DFT results

cubic La3CoSn (Pm-3m), -1.6% biaxial strain in the (111) plane by DFT-PBEsol (remark: without LO-TO splitting) => maximum zone-center phonon frequency (no LO-TO splitting) 143 1/cm
trigonal Sn2ReMoS8 (P3m1) by DFT (LDA) => DOS within ~0.4 eV of EF 0.238 states/eV per atom
tetragonal CdLaZnIn2 (I-4m2) by PBEsol+D3(BJ) => DOS within ~0.2 eV of EF 0.262 states/eV per atom
orthorhombic FeAu3 (Pmmn), on the lattice of TaAu3 by DFT-PBEsol => lowest q = 0 optical phonon frequency ν_opt (minus sign if imaginary) 46.69 1/cm
rhombohedral Cs2RbAlF6 (R-3), on the lattice of Cs2RbRhF6 by DFT-PBEsol => mean nearest-neighbor separation 2.215 Å, mean distance between the aluminum site and the 6 closest atoms 1.842 Å
LuSnO2 (C2/m) by SevenNet-l3i5 (machine-learned potential) => largest normal-mode wavenumber at the simulation cell's Brillouin-zone center 515.6 1/cm
tetragonal In6AlSb7 (I-4m2) by DFT (r2SCAN) (remark: without LO-TO splitting) => maximum zone-center phonon frequency (no LO-TO splitting) 304 1/cm
double perovskite LiLa2NbO6 by DFT (r2SCAN) => mean atomic volume 12.9 Å³ per atom
rhombohedral In2Ga3Al2As7 (R3m) by PET-MAD-S 1.6 (machine-learned potential) => E_f -0.45 eV atom⁻¹
cubic PbZn3Te4 (P-43m) by mBEEF => calculated smallest valence-to-conduction band gap at the same k-point 1.435 eV
CdI2-type SiS2 by r²SCAN+D3(BJ) => a-axis lattice constant 3.272 Å, length of lattice vector c 5.837 Å, ρ_calc 2.829 g/cm^3, mean nearest-neighbor separation 2.299 Å, shortest S–X distance (X in the first shell) 2.299 Å, maximum distance from S to its first-shell neighbors 2.299 Å; vs experimental value: SiS2 (orthorhombic, Ibam): density 2.02 g/cm³
rhombohedral FrOsF6 (R-3m) by HSE03 (remark: without LO-TO splitting) => maximum zone-center phonon frequency (no LO-TO splitting) 690 1/cm
GaAlO3 (Cm) by DFT-PBEsol (remark: doubtful: it relaxed to a cell whose proportions differ from the given one's by over 8%) => ε(0) 6.0
orthorhombic PbSnSeTe (Amm2), +2% biaxial strain in the (010) plane, other dimensions held by hybrid DFT (HSE06) => calculated smallest valence-to-conduction band gap at the same k-point 0.931 eV
rhombohedral AgCu (R-3m) by DFT-PBEsol => ρ × λ (directional average) 7.644 10⁻¹⁶ Ω m², resistivity–mean free path product in the basal plane 7.527 10⁻¹⁶ Ω m², c-axis resistivity scaling figure of merit (ρ0λ) 7.888 10⁻¹⁶ Ω m², νH 0.357, isotropic aggregate VP 4.419 km/s, aggregate shear-wave velocity VS 2.081 km/s
tetragonal BeHgGeSe4 (I-4) by DFT (r2SCAN) => harmonic average of the effective mass of holes over crystal directions 0.281 m_0